DFT results

surface-bound NbCl on silicon-terminated NbSi$_2$(10$\bar{1}$2); rev-vdW-DF2; shortest interfacial Nb–Si bond, adsorbate Nb to surface Si 2.56 Å; shortest Nb_ads–Nb_surf distance 3.19 Å; Nb-Cl bond length of the adsorbed species 2.31 Å